DFT results

crystal	space group	method	average volume per atom [Å3/atom]
Ge₅Si₇	Cm, monoclinic	PET-MAD-S 1.6 (machine-learned potential)	21